Formula  Symmetry  System  Theory  Remark  Result  experiment
GaTiO  P4/nmm  -  GGA-PBEsol  -  calculated electronic band gap 0.00 eV  -
C1 N2 Nb2 Ta2  #44  -  SevenNet-0 (machine-learned potential)  -  minimum optical phonon frequency ω_min at the Γ point (imaginary modes negative) 61.65 cm^-1  -
AlB2-type magnesium diboride  #191  -  r²SCAN  -  density of states within about 0.4 eV of the Fermi energy 0.218 states/eV per atom  -
Ge1 Hf1 O8 Ti2  #65  on the lattice of HfSn2GeO8  r²SCAN  -  average distance from each atom to its closest neighbor 1.982 Å; ⟨dNN⟩ (Ti site, 6-fold coordination) 2.018 Å  -
ScAlN2  P3m1  -1% biaxial strain in the (11-20) plane  PET-MAD-S 1.6 (machine-learned potential)  -  ΔE vs. the undeformed cell 1.891 meV/atom; average in-plane stress (tensile positive) -2.453 GPa  -
C1 O1 Zr2  #166  at 6 GPa  GGA-PBEsol  -  mean atomic volume 12.0 Å3/atom  -
Rh2GaGe  Fm-3m  -  PBEsol+SOC  -  density of states within about 0.2 eV of the Fermi energy 0.936 states/eV per atom  -
Hg2 Mg2 S1 Se3  #156  on the lattice of Cd2Hg2SSe3  r²SCAN  without LO-TO splitting  highest Γ-point phonon frequency 328 cm^-1  -
Rh1 Ta1 Zr2  #123  -  r²SCAN  -  ρ0λ within the basal plane 9.085 10⁻¹⁶ Ω m²; ρ0λ along c 20.73 10⁻¹⁶ Ω m²  -
Al1 As3 Ga4 Sb2  #8  -  PET-OMAD-S (machine-learned potential)  -  formation enthalpy -0.24 eV atom⁻¹  -
Al1 Bi1 O4  #152  -  HSE06+BSE  -  EB of the lowest-lying direct exciton 1.099 eV; optical gap (lowest bright exciton) 2.088 eV  -
2H-tungsten(IV) selenide  -  -  DD-PBE0  -  calculated electronic band gap 1.36 eV  band gap 1.2 eV (layer-type)